{"formula": "scandium indium nitride (Sc2InN3)", "sg": "P2_1/m, monoclinic", "case": "(100) face, t_film = 16.6 Å", "xc": "PBEsol", "work function [eV]": 5.20}
{"formula": "yttrium tantalum carbide (YTaC2)", "sg": "R-3m, rhombohedral", "case": "(11-20) face, t_film = 4.9 Å", "xc": "RPBE", "work function [eV]": 3.33}
{"formula": "PtPdSi2", "sg": "Pmn21", "case": "(100) surface, 3.6 Å film", "xc": "PBE", "work function [eV]": 4.93}
{"formula": "titanium niobium silicide (TiNbSi4)", "sg": "F222, orthorhombic", "case": "(110) face, t_film = 8.3 Å", "xc": "r2SCAN", "work function [eV]": 4.13}
{"formula": "tin platinum telluride (SnPtTe4)", "sg": "C2/m, monoclinic", "case": "(100) face, t_film = 16.4 Å", "xc": "r2SCAN", "work function [eV]": 4.62}
{"formula": "zinc oxide (ZnO)", "case": "thin (10-10)-oriented layer, approx. thickness 8 Å, Te instead of the outermost O", "xc": "PBEsol", "work function [eV]": 3.55}
{"formula": "intermetallic RhCo", "case": "thin (001)-oriented layer, approximately 8 Å in thickness, {10-11}-oriented in the parent hexagonal frame, platinum in place of the outermost cobalt", "xc": "PBEsol", "work function [eV]": 5.33}
{"formula": "fcc lanthanum (001) surface", "case": "t_film = 15.4 Å", "xc": "r2SCAN", "work function [eV]": 2.69, "expt.": "La (P63/mmc): work function 3.3 eV (value at 0 K)"}
{"formula": "cobalt tungsten phosphide (CoWP)", "sg": "Pnma, orthorhombic", "case": "(010) face, t_film = 7.5 Å", "xc": "PBE", "work function [eV]": 4.80}
{"formula": "RuRhAl2", "case": "(110) film, about 10 Å thick, with Si for the outermost Al", "xc": "vdW-DF-cx", "work function [eV]": 4.93}
{"formula": "tantalum niobium telluride (Ta2NbTe6)", "sg": "C2/m, monoclinic", "case": "(010) face, t_film = 3.6 Å", "xc": "PBEsol", "work function [eV]": 4.81}
{"formula": "ordered Hf0.5Zr0.5Au2 (100) surface", "sg": "C2/m, monoclinic", "case": "t_film = 4.4 Å", "xc": "PBE", "work function [eV]": 4.46}
{"formula": "zirconium nickel germanide (ZrNiGe2)", "sg": "Pmn2_1, orthorhombic", "case": "(100) face, t_film = 3.9 Å", "xc": "PBE", "work function [eV]": 4.44}
{"formula": "intermetallic LaGa2 (10-11) surface", "sg": "P6/mmm, hexagonal", "case": "t_film = 5.7 Å", "xc": "LDA", "work function [eV]": 2.87}
{"formula": "β-diantimony tetroxide (100) surface", "case": "t_film = 8.7 Å", "xc": "HSE06", "work function [eV]": 5.58}
{"formula": "CoTi", "sg": "Pm-3m", "case": "(110) surface, 8.3 Å film", "xc": "PBEsol", "remark": "doubtful", "work function [eV]": 4.16}
{"formula": "zirconium titanium niobium nitride (ZrTiNbN3)", "sg": "P3m1, trigonal", "case": "(11-20) face, t_film = 9.3 Å", "xc": "r2SCAN", "work function [eV]": 2.91}
{"formula": "rock-salt aluminum arsenide (001) surface", "sg": "Fm-3m, cubic", "case": "t_film = 13.1 Å", "xc": "r²SCAN+D4", "work function [eV]": 4.82}
{"formula": "3C-silver (110) surface", "case": "t_film = 10.0 Å", "xc": "PBEsol", "work function [eV]": 4.31, "expt.": "work function 4.52 eV (single crystal, (110) face, photoelectric)"}
{"formula": "ordered Zr0.5Ti0.5Se2", "sg": "P2/m, monoclinic", "case": "isolated sheet, 1-layer-thick film", "xc": "LDA", "remark": "doubtful", "work function [eV]": 5.55}
{"formula": "tungsten zirconium molybdenum selenide (W2ZrMoSe8)", "case": "isolated sheet", "xc": "r²SCAN+rVV10", "work function [eV]": 5.59}
{"formula": "intermetallic AgCuZn3 (11-20) surface", "sg": "P3m1, trigonal", "case": "t_film = 8.5 Å", "xc": "LDA", "work function [eV]": 4.32}
{"formula": "lanthanum nickel silicide (LaNiSi2)", "sg": "Cmcm, orthorhombic", "case": "(001) face, t_film = 4.1 Å", "xc": "PBE", "work function [eV]": 3.66}
{"formula": "intermetallic NbCo2Al (110) surface", "sg": "P4/mmm, tetragonal", "case": "t_film = 7.9 Å", "xc": "r2SCAN", "work function [eV]": 4.49}
{"formula": "hexagonal close-packed lead (0001) surface", "case": "t_film = 8.7 Å", "xc": "optB88-vdW", "work function [eV]": 3.97, "expt.": "Pb (Fm-3m): work function 4.05 eV (photoelectric)"}
{"formula": "BrClCu", "sg": "Cm, monoclinic", "case": "isolated sheet, layer count 2", "xc": "LDA", "remark": "doubtful", "work function [eV]": 6.48}
{"formula": "TaC", "sg": "F-43m", "case": "(110) surface, 5.1 Å film", "xc": "revPBE", "work function [eV]": 3.87, "expt.": "TaC (Fm-3m): work function 3.8 eV"}
{"formula": "ReMoS2Se2", "sg": "C2/m", "case": "sheet, 1 layer", "xc": "optB86b-vdW", "remark": "doubtful", "work function [eV]": 4.25}
{"formula": "molybdenum tin silicide (MoSnSi)", "sg": "P3_212, trigonal", "case": "(0001) face, t_film = 11.7 Å", "xc": "LDA", "work function [eV]": 4.48}
{"formula": "Ge4NbSi2Ta2", "case": "thin (001)-oriented layer, ~13 Å thick, indexed on the ordered crystal's axes, outermost Ge replaced by C", "xc": "PBEsol", "work function [eV]": 3.52}
{"formula": "titanium niobium oxide (TiNbO4)", "sg": "I-4m2, tetragonal", "case": "(100) face, t_film = 3.9 Å", "xc": "PBEsol", "work function [eV]": 4.22}
{"formula": "rutile chromium dioxide (100) surface", "case": "t_film = 4.4 Å", "xc": "LDA", "work function [eV]": 6.03}